When the band of the bend of CH bonded to two C and Hf (mixed with the C-C stretch of CH bonded to two C and Hf; the 3rd highest in wavenumber of 6 such; 6 modes per cell) at the reacting site after the step Si-H* + Hf(MeCp)2Me(OMe) → Si-Hf(MeCp)2(OMe)* + CH4 on H–Si(100)(2×1) with one Si–H bond per dimer atom (cell area 1.2 nm²) is calculated with DFT (PBEsol) (remark: not checked against measurements; the product may have lower forms), the infrared intensity per cell for polarization perpendicular to the surface is 5.8 km/mol.
We ran rev-vdW-DF2 on HI(ads) on Mo(110) precovered with cyclopentadienyl (Cp) groups at 2.3 per nm² (surface cell area 1.75 nm²) (remark: this method missed its lab check on clean surfaces) and found that its E_ad (negative = bound) is -0.90 eV.